Calculations on amorphous Si39Hf36Al25 oxide with r²SCAN+rVV10 (remark: a learned potential made the glass) yield a mean Born charge (Al) of 2.88 e, a mean Born charge (Hf) of 4.53 e, a mean Born charge (O) of -1.96 e and a mean Born charge (Si) of 3.39 e.

With r²SCAN+rVV10, we obtain for amorphous C43H32Si15B10 at 2.327 g/cm³ (remark: a learned potential made the glass) a mean Born charge (B) of 1.34 e, a mean Born charge (C) of -1.15 e, a mean Born charge (H) of -0.02 e and a mean Born charge (Si) of 2.44 e.

Calculations on non-crystalline Si₂₃Te₇₇ (at.%) with r²SCAN+rVV10 (remark: a learned potential made the glass) yield a mean Born charge (Si) of 1.89 e and a mean Born charge (Te) of -0.56 e.

Calculations on non-crystalline (Al₂O₃)₀.₄₃₁(Y₂O₃)₀.₁₉₅(HfO₂)₀.₃₇₄ with r²SCAN+rVV10 (remark: a learned potential made the glass) yield a mean Born charge (Al) of 2.82 e, a mean Born charge (Hf) of 4.55 e, a mean Born charge (O) of -2.13 e and a mean Born charge (Y) of 3.72 e.

Calculations on non-crystalline (Nb₂O₅)₀.₂₁₂(TiO₂)₀.₀₈₅(TeO₂)₀.₇₀₃ with r²SCAN+rVV10 (remark: a learned potential made the glass) yield a mean Born charge (Nb) of 6.36 e, a mean Born charge (O) of -2.36 e, a mean Born charge (Te) of 4.42 e and a mean Born charge (Ti) of 5.52 e.

Calculations on non-crystalline (La₂O₃)₀.₅₂(Nb₂O₅)₀.₄₈ with r²SCAN+rVV10 (remark: a learned potential made the glass) yield a mean Born charge (La) of 4.35 e, a mean Born charge (Nb) of 5.49 e and a mean Born charge (O) of -2.47 e.

Calculations on non-crystalline (SnO₂)₀.₅₅₈(ZnO)₀.₂₃₂(SiO₂)₀.₁₅₈(In₂O₃)₀.₀₅₃ with r²SCAN+rVV10 (remark: a learned potential made the glass) yield a mean Born charge (In) of 3.34 e, a mean Born charge (O) of -2.00 e, a mean Born charge (Si) of 3.42 e, a mean Born charge (Sn) of 3.99 e and a mean Born charge (Zn) of 2.22 e.

Calculations on non-crystalline (Bi₂O₃)₀.₂₇(Ta₂O₅)₀.₀₈₁(TeO₂)₀.₆₄₉ with r²SCAN+rVV10 (remark: a learned potential made the glass) yield a mean Born charge (Bi) of 4.45 e, a mean Born charge (O) of -2.40 e, a mean Born charge (Ta) of 6.27 e and a mean Born charge (Te) of 4.07 e.